| Compound | Space group | Case | Theory | Remark | Result |
|---|---|---|---|---|---|
| MnNiCu2 | I4/mmm | (100) surface, 5.3 Å film | hybrid DFT (HSE06) | - | net moment 1.26 μB per atom |
| YLuGe2O7 | No. 5 | - | rSCAN | doubtful: it includes the strain energy of another functional's geometry | energy of formation -2.88 eV per atom |
| TiTaMo3(010) surface | No. 42 | 4.5 Å slab | hybrid DFT (HSE06) | - | density of states within about 0.2 eV of the Fermi level 0.627 states/eV per atom |
| Sc3HfSn2C2 | No. 156 | neutral scandium-on-hafnium antisite defect (ScHf), 32-atom cell, chemical potentials of the pure elements | optB88-vdW | doubtful: it includes the strain energy of another functional's geometry | defect formation energy 0.19 eV |
| Ca2Cu3InGa4 | No. 115 | neutral indium-on-calcium antisite defect (InCa), periodic cell with 30 atoms | DFT (r2SCAN) | - | mean outward shift of the defect site's first shell of neighbours 0.007 Å; largest shift of a host atom 0.067 Å |
| Sc5ZrIn4(110) surface | No. 123 | 4.6 Å slab | hybrid DFT (HSE06) | - | calculated band gap 0.00 eV |
| CaRu2As2(100) surface | No. 139 | 6.2 Å slab | DFT (r2SCAN) | - | mean distance to the nearest neighbour 2.533 Å; distance between the film's outermost nuclei 4.352 Å; shortest distance between two atoms 2.333 Å |
| LaInOSe2 | Aem2 | - | M06-SX | - | calculated widest gap near the Fermi level 2.138 eV; calculated gap between filled and empty levels 2.138 eV |
| TiPd2(001) surface | No. 139 | 12.9 Å slab | DFT-PBEsol | - | surface energy 1.93 J/m² |
| NaCl-type neptunium nitride | - | titanium substituting for neptunium (TiNp), sublattice concentration 1/16 | DFT-PBEsol | - | substitution energy -1.24 eV |
| Mn3ReO6 | No. 14 | - | DFT (r2SCAN) | not the ground state; doubtful: the run may have ended in a false, metastable or unconverged electronic or spin state | density of states within about 0.4 eV of the Fermi level 0.262 states/eV per atom; spin polarisation near the Fermi level -34.75 % |
| Ra2TeF2 | No. 139 | - | HSEsol | - | calculated widest gap near the Fermi level 3.267 eV; calculated gap between filled and empty levels 3.267 eV |